DFT results

- the gas-phase ligand exchange Rh(CH2CHCH2)3 + SiCl4 → Rh(CH2CHCH2)2Cl + SiCl3CH2CHCH2: PBE0-D3(BJ)//ωB97X-D3(BJ) (remark: not checked against measurements) enthalpy change of the reaction at 298 K 24.5 kJ mol⁻¹
- amorphous InGaO_x (In/Ga = 3/1), In atom (with a share of the trapped electrons; neighbours O at 2.15, 2.18, 2.19 and 2.20 Å; nearest metal In at 2.97 Å; 2.79 Å from the defect) at interstitial H (charge -1; as a hydroxyl; nearest metals In at 2.5 Å, In at 2.7 Å, In at 2.7 Å, In at 2.7 Å and In at 2.8 Å): LAK ΔSCF on r2SCAN geometries (remark: not checked against measurements; a learned potential made the glass; it may ionize in a larger cell; metals trap two of the electrons, and in HSE06 such forms are almost never as stable as charge +1; without the cell's charged background, about 0.2 eV higher per unit of positive charge) In 3d core-level binding energy shift relative to the In average in the defect-free film -0.68 eV
- isolated system of one neutral gallium atom and one neutral gold atom, lowest electronic state identified: scalar-relativistic r2SCAN gap from the lowest to the next electron configuration found with the atoms 1.4 Å apart 0.85 eV
- amorphous InGaZnO4 of low density (4.75 g/cm³), O atom (bonded to 2 In and 1 Ga; 3.62 Å from the defect) at interstitial H (charge +1; as a hydroxyl; nearest metals Zn at 2.6 Å, In at 2.6 Å, In at 2.7 Å, Ga at 3.3 Å and Ga at 3.6 Å): LAK on r2SCAN geometries (remark: such values missed their lab check; a learned potential made the glass; includes a lasting rearrangement of the glass) ¹⁷O quadrupole coupling constant (C_Q) 4.78 MHz
- α-cristobalite SiO2(101) with 4.9 single silanols per nm², etch step (*O)3SiF + PF3(g) → (*O)2SiF2 + *OPF2 (PF3 breaking the Si-O back bond), 1.63 nm² cell: transition-state theory on rev-vdW-DF2//r2SCAN+rVV10 (remark: r2SCAN+rVV10 missed its lab check on barriers) log₁₀[r(1 Torr, 25 °C)/s⁻¹] for reaction from the gas phase (r per free site) -27.7, log₁₀[r(1 Torr, 250 °C)/s⁻¹] for reaction from the gas phase (r per free site) -15.4, log₁₀[r(1 Torr, 600 °C)/s⁻¹] for reaction from the gas phase (r per free site) -8.6, decadic logarithm of the barrier-crossing rate constant in s⁻¹ from the adsorbed state at 25 °C -20.6, decadic logarithm of the barrier-crossing rate constant in s⁻¹ from the adsorbed state at 250 °C -6.9, decadic logarithm of the barrier-crossing rate constant in s⁻¹ from the adsorbed state at 600 °C 0.5
- extra O atom at an interstitial site near the SiO₂/Si₃N₄ interface, 2.9 Å inside a-Si₃N₄ from interface 1, Si coordination number 2 (q = +1) and 2 (q = -2): TASK (remark: one site in one model; one charge is only metastable; the glass itself may hold the carrier; includes a wider rearrangement of the stack; the same calculation in HSE06 missed its lab check) thermodynamic charge-state transition energy (+1/0) measured from the valence band top of amorphous Si₃N₄ -0.09 eV
- SiC (P63mc), basal 30° Shockley partial, 4H polytype, Burgers vector 1/3⟨1-100⟩, line along ⟨11-20⟩, glide plane (0001), core structure: glide set, with its core atoms paired along the line, dipole array with cores 17 Å apart: dielectric-dependent r2SCAN hybrid on r2SCAN geometries (remark: the same calculation in HSE06 missed its lab check) HOMO position above bulk Ev, both cores considered, bulk bandgap 3.51 eV 0.48 eV, lowest empty electronic level of the two cores, referenced to the bulk Ev (Eg,bulk = 3.51 eV) 3.33 eV
- the reaction SiF2* → SiF* + F* on Si-terminated tetragonal WSi2(112): optB88-vdW//rev-vdW-DF2 (remark: not checked against measurements; the surface itself rearranges) energy change of the surface reaction, each species adsorbed on its own 0.00 eV
- Al₂O₃ with an amorphous structure, reaction Al-O + H2O → Al-OH + H-O of one molecule with one Al-O bond, mean of representative bonds, n = 3: PBE0-D3(BJ) on r2SCAN+rVV10 geometries (remark: barely checked against measurements; a learned potential made the glass; probably about 0.2 eV too low, to judge by coupled cluster on molecules; the search is unsure in glasses with a metal; many such bonds gave no path; at some sites the attacked bond doesn't fully break; at some sites it includes a lasting rearrangement of the glass; at some sites a higher saddle may lie on the way) reaction barrier measured from the free molecule and the empty glass 1.91 eV
- β-Si₃N₄(0001) with 6.0 × 10¹⁴ cm⁻² OH and 6.0 × 10¹⁴ cm⁻² NH, reaction C3H9Si* + H2 → C3H10Si + H* at a full inhibitor layer of (dimethylamino)trimethylsilane (bound by SiMe3(NMe2) + H* → SiC3H9* + C2H7N; 2.0 per nm²), slab cell with a surface area of 1.50 nm²: HSE06-D3(BJ)//r2SCAN+rVV10 (remark: r2SCAN+rVV10 missed its lab check on layers' densities and losses; the slab has a lower form) activation barrier relative to the adsorbed state 2.65 eV, TS energy relative to separated reactants 2.61 eV, energy change of reaction from isolated reactants to adsorbed products 0.94 eV, overall reaction energy, separated reactants to separated products 1.44 eV, reaction energy for desorption of the gaseous product 0.50 eV
- aqueous [Si(C2H3O2)2(OH)4]²⁻, octahedral, singlet, ligand bound by 2 carboxyl O; ligand, in any protonation state: acetate: ωB97M-V/SMD//B3LYP-D4 with 12 explicit outer waters combined IAO charge of all outer-sphere H2O molecules -0.58 e
- hcp Ru (P63/mmc), Cr on Ru's site next to a vacancy of Ru, in the lowest form on its migration path: r²SCAN (remark: a rival form or path lies close; the same calculation in PBEsol missed its lab check) lowest principal value of the force dipole tensor (positive when it dilates the crystal) -10.7 eV, intermediate eigenvalue of the elastic dipole tensor (positive for lattice expansion) -10.5 eV, elastic dipole tensor, max. principal value (> 0 for expansion) -10.4 eV
- zincite (ZnO), substitutional Ge on the Zn site (Ge_Zn), net charge +2 e: HSE smallest eigenvalue of the on-site force-constant matrix of Ge 33.6 eV/Å², on-site force constant of Ge along the intermediate principal axis 35.5 eV/Å², on-site spring constant k_max of germanium in the direction of greatest stiffness 35.5 eV/Å²
- wz-GaN with a cation-site B concentration of 8.33%, (0001)-oriented film at +1% biaxial strain, single Ga₄₄B₄N₄₈ special quasirandom structure: r2SCAN+rVV10 mean net Bader charge of Ga 1.66 e, mean net Bader charge of B 2.19 e, mean net Bader charge of N -1.70 e
- gaseous W(iPr)F5⁻, doublet, anion of: pentafluoro(isopropyl)tungsten: ωB97X-D3(BJ) max. bond angle F-W-F 176 °
- oxygen vacancy (V_O) in amorphous indium gallium zinc oxide with In:Ga:Zn = 2:1:1, average over 4 sites with 2 In + 1 Ga around the O site, EF at the CBM, relative to ½O₂: HSE (remark: a learned potential made the glass; not checked against measurements) defect formation energy E^f[X^q] for q = +2 3.45 eV
- gas-phase dissociative electron attachment e⁻ + AlMe3 → AlMe2 + CH3⁻: r2SCAN-D4//ωB97X-D3(BJ) (remark: not checked against measurements) thermochemical threshold at 0 K 3.38 eV
- Mo substituting for Ni at the Σ3 (112)[1-10] symmetric tilt grain boundary in CsCl-type NiAl, one solute atom per 0.80 nm²: GGA-PBEsol (remark: not checked against measurements) solute-induced change in the work of separation per solute atom in the Rice-Wang model, lowest-energy site on either fracture surface (negative = embrittling) 0.13 eV
- bare Cu(111), F atom (in FN; bonded to N) of reacted NF3 (split into FN (on Cu) and 2 × F (on Cu)), coverage 1.14 per nm²: r2SCAN on r2SCAN+rVV10 geometries (remark: other products may be lower) ground-state Bader charge of F -0.33 e, net Bader charge of the core-ionized fluorine atom, core-hole charge included 0.12 e, core-hole-induced increase in the adsorbate's Bader electron count (overestimates CT) 0.76
- outward migration of atomic oxygen at the silicon-terminated (111) surface of NiSi₂, 2.0 O/nm², most stable site at 2.58–5.16 Å depth → most stable site at depth ≤ 2.58 Å: r2SCAN+rVV10 on rescaled rev-vdW-DF2 geometries (remark: not checked against measurements; a whole plane shifted sideways, so it may depend on the slab's size) ZPE-uncorrected overall barrier 0.91 eV
- pristine RuAl(110), Sn atom (bonded to 4 N, and to 2 Al and 2 Ru of the surface) of intact adsorbed Sn(NMe2)4, surface coverage 1.00 nm⁻²: RPBE ΔSCF on r2SCAN+rVV10 geometries (remark: not checked against measurements; partly dissociated, with a bond stretched by over 18%; at best metastable, as a reacted form is lower) core-level Sn 3d5/2 binding-energy shift (relative to Sn bonded to 4 N in gaseous Sn(NMe2)4, after adding the adsorbate-free surface's work function) -1.20 eV
- GaAs (F4̄3m), Mn on Ga's site at the Ga core of the 30° Shockley partial, Burgers vector 1/6⟨112⟩, line along ⟨110⟩, glide plane (111), core structure: glide set, with its core atoms paired along the line, one defect per 16.0 Å of line: r²SCAN (remark: this method missed its lab check in Si; includes the potential of a charged line, which depends on the cell) defect–dislocation binding energy at EF = EV + 0.18 eV, positive for attraction 0.64 eV, defect–dislocation binding energy at EF = EV + 0.88 eV, positive for attraction 0.17 eV
- 5-atom Co cluster on TiN(111) capped by 1 ML O occupying the N sites of the following layer, lowest-energy structure found, unreacted with the surface: r2SCAN+rVV10 (remark: this method missed its lab check; an idealized termination) energy gain per atom on clustering of isolated adatoms (positive if clustering is favorable) 0.19 eV, reaction energy for cluster(N) → cluster(N−1) + isolated adatom, all adsorbed 0.42 eV, energy released per atom on forming the adsorbed cluster from free gas-phase atoms (positive if exothermic) 3.05 eV
- diamond cubic Si (Fd-3m), Ge on Si's site next to interstitial H, charge 0, spin 1/2, about C3v symmetry, nucleus: Si with 4 Si at 2.33 to 2.36 Å, 3.52 Å from the atom with the most spin, mean of 3 alike: r2SCAN on HSE06 geometries (remark: this charge is never the stable one; probably depends on the cell's size; rough, as it's sensitive to the k-mesh; the isotropic part lacks core polarization) ²⁹Si isotropic hyperfine coupling constant -8.73 MHz, anisotropic ²⁹Si hyperfine constant b (A∥ = a + 2b) 0.60 MHz
- pristine m-WO₃(001), ordered monolayer of the phosphonic acid C11H25O3P (R-PO(OH)2 → RPO3H* + H*, R = undecyl, H* on a surface anion), 1.84 × 10¹⁴ molecules/cm², 1 per cell: rev-vdW-DF2 (remark: this kind of calculation missed its lab check; such changes were mostly too negative; protons moved, so the layer isn't quite the equation's product) Φ_coated − Φ_uncoated (step in E_vac at zero band bending) -1.24 eV
- the reaction AlH2(acac)* → AlH2* + acac* on Al/Co-terminated CoAl(110), acac: acetylacetonate: optB88-vdW//rev-vdW-DF2 (remark: this method puts whole depositions too far uphill) energy change of the surface reaction, each species adsorbed on its own 1.18 eV
- the reaction HCOOH* → HCO* + OH* on Mo(110) precovered with 2.7 CH2CHCH2 per nm², 1.12 nm² cell: optB88-vdW//rev-vdW-DF2 (remark: the same calculation in rev-vdW-DF2 missed its lab check on clean surfaces' barriers) reverse activation barrier from the separately adsorbed products 1.76 eV, energy of the activated complex relative to the reactant in the gas phase -1.28 eV, change in transition-state energy from the clean surface, with both energies relative to the gas 0.22 eV
- gas-phase reaction W(CO)5(NMe3) → W(CO)5 + NMe3: PBE0-D3(BJ) (remark: this method missed its lab check) bond dissociation enthalpy, ΔH_298 144.9 kJ mol⁻¹, entropy of reaction, ΔS_rxn (T = 298 K, P = 1 bar) 185 J/(mol K)
- the aqueous oxidation of the Si-H bond of SiHF2-H by HO2⁻, 3 further explicit waters, etchant at 1 mol/L, multistep oxidation: ωB97M-V/SMD//B3LYP-D4 (remark: this method missed its lab check; the change with temperature is unreliable; probably too high, as this functional overestimates saddles with a long O-O bond) overall free-energy barrier ΔG‡ (80 °C, largest climb from the reactants or any earlier minimum) 82.5 kJ mol⁻¹, log10 of the Eyring rate constant per bond (s⁻¹) at 80 °C and 1 M etchant 0.7
- amorphous HfO₂ with 6.7 OH/nm², reaction O-H* + Ru(EtCp)2 → O-Ru(EtCp)* + EtCpH (Ru(EtCp)2 = bis(ethylcyclopentadienyl)ruthenium), 1.19 nm² surface unit cell, gas-phase pressure of 10 Pa: transition-state theory on ωB97M-V//r2SCAN+rVV10 (remark: r2SCAN+rVV10 missed its lab check on sticking probabilities; crowded by its periodic images; one patch of a glass that a learned potential made) lg(r_net / s⁻¹) per site, competing pathways excluded, T = 150 °C -16.5, lg(r_net / s⁻¹) per site, competing pathways excluded, T = 250 °C -11.3, lg(r_net / s⁻¹) per site, competing pathways excluded, T = 350 °C -9.5, lg(r_net / s⁻¹) per site, competing pathways excluded, T = 450 °C -8.4
- CHCHCHCCHCHO* + O* -> CHCHCHCCHCO* + OH* on Ir (111): harmonic transition-state theory on rev-vdW-DF2 (remark: this method missed its lab check on barriers) 200 °C forward rate constant per site at unit coverages, log10(k/s⁻¹) -3.3, 300 °C forward rate constant per site at unit coverages, log10(k/s⁻¹) -0.4, 400 °C forward rate constant per site at unit coverages, log10(k/s⁻¹) 1.6, log10 of the reverse reaction rate per site in s⁻¹ at unit coverages and 300 °C -2.4
- isolated system of one neutral aluminum atom and one neutral selenium atom, lowest-energy electronic solution found, vs. two non-interacting atoms: scalar-relativistic CCSD(T) (remark: not checked against measurements) pair interaction energy at an interatomic distance of 0.5 Å 901.3 eV, pair interaction energy at an interatomic distance of 0.7 Å 300.2 eV, pair interaction energy at an interatomic distance of 0.8 Å 180.4 eV, pair interaction energy at an interatomic distance of 0.9 Å 114.1 eV, pair interaction energy at an interatomic distance of 1 Å 75.03 eV, pair interaction energy at an interatomic distance of 1.1 Å 50.32 eV